formula, space group, method, result
tetragonal La2FeIr3As4, P-4m2, r²SCAN, largest local spin moment inside an integration sphere 2.84 μ_B
cubic Rb4Cd3SnCl12, Im-3m, r²SCAN+rVV10, closest Cd–Cl contact distance 2.55 Å; closest Sn–Cl contact distance 2.71 Å; closest Rb–Cl contact distance 3.72 Å
monoclinic Co2VS3, P2_1/m, r²SCAN+rVV10, largest local spin moment inside an integration sphere 1.82 μ_B
tetragonal YScTa2Ge2, P4mm, r²SCAN, unscreened plasma frequency 3.48 eV; rms Fermi velocity ⟨v_F²⟩^(1/2) 5.08 ×10⁵ m/s; resistivity–mean free path product (ρλ) 22.4 ×10⁻¹⁶ Ω m²; min. plasma freq. 2.11 eV; maximum plasma frequency 3.99 eV; ρ0λ along the best axis 17.9 ×10⁻¹⁶ Ω m²
rhombohedral YCu8Ag3, R3m, r²SCAN, Y 4d orbital occupancy per atom 2.4; DOS-weighted average of E − EF over occupied Y 4d states -2.99 eV; Cu 3d orbital occupancy per atom 9.8; DOS-weighted average of E − EF over occupied Cu 3d states -3.05 eV; Ag 4d orbital occupancy per atom 9.8; DOS-weighted average of E − EF over occupied Ag 4d states -4.97 eV
tetragonal Ca2Bi4Sb, I4/mmm, r²SCAN+rVV10, EFG Vzz (Ca) 0.99 ×10²¹ V/m²; EFG asymmetry parameter η at the Ca site 0.20; magnitude of CQ(Ca) 0.978 MHz; highest nuclear quadrupole resonance frequency of calcium 0.209 MHz; EFG Vzz (Bi) 68.7 ×10²¹ V/m²; EFG asymmetry parameter η at the Bi site 0.94
Y5InAl4, P4/mmm, r²SCAN, heat of formation -0.47 eV/atom
tetragonal SrPt2ZnIn, I-4m2, r²SCAN, reflectivity (450 nm) 51 %; reflectivity (550 nm) 47 %; reflectivity (633 nm) 52 %; reflectivity (650 nm) 53 %
monoclinic Tl2PaCl6, P2_1/c, r²SCAN+rVV10, electron DOS mass mde 15 m_e; effective density of states for electrons at room temperature 1.5e+21 cm⁻³; splitting between the lowest CB and the next like-spin CB 0.00 eV; density of states effective mass of holes 19 m_e; effective density of states at the valence band edge at room temperature 2e+21 cm⁻³; energy separation to the next valence band of the same spin 2.59 eV
KCuMnBr5, C2/c, r²SCAN+U+rVV10, V/N 29.0 Å3/atom
tetragonal CaGeP2, I-42d, r²SCAN, energy above hull (E_hull) 88 meV atom⁻¹; E_coh 3.82 eV/atom; D_calc 3.14 g/cm^3
rhombohedral YTaC2, R-3m, HSE06, calculated band gap 0.00 eV